DFT results

PBEsol on r2SCAN+rVV10 geometries gives (Mg, Ta) co-doped BaZrO₃ perovskite (1 Mg and 2 Ta on Zr sites per 8 f.u.) (zero-stress geometry in P4/mmm, lowest-energy atomic arrangement found, axes chosen so that apc ≤ bpc ≤ cpc) (remark: not checked against measurements; its symmetry isn't settled) an average BEC of Ba along a of 2.76 e, a ⟨Z*bb⟩ of Ba of 2.78 e, an avg. Ba Born effective charge (BEC, cc component) of 2.78 e, an average BEC of Mg along a of 2.50 e, a ⟨Z*bb⟩ of Mg of 2.64 e and an avg. Mg Born effective charge (BEC, cc component) of 2.64 e.

PBEsol on r2SCAN+rVV10 geometries gives perovskite CaTiO3 with 2 Ba for Ca and 2 Zr for Ti in 8 formula units (one quasi-random cell, stress-free, space group Cc, pseudocubic axes a ≤ b ≤ c) (remark: not checked against measurements) an average BEC of Ba along a of 2.73 e, a ⟨Z*bb⟩ of Ba of 2.73 e, an avg. Ba Born effective charge (BEC, cc component) of 2.77 e, an average BEC of Ca along a of 2.50 e, a ⟨Z*bb⟩ of Ca of 2.50 e and an avg. Ca Born effective charge (BEC, cc component) of 2.56 e.